{"formula": "MoBr4 on I/Mo(110) at an I precoverage of 5.3 atoms/nm²", "case": "supercell area of 1.12 nm²", "xc": "rev-vdW-DF2", "remark": "the layer rearranges into a higher form than its reference, and a lower one may exist", "shortest adsorbate-surface Mo-Mo bond length [angstrom]": 2.73, "minimum adsorbate–surface Br–Mo distance [angstrom]": 2.58, "d_max(Mo-Br) within the adsorbate [angstrom]": 2.64}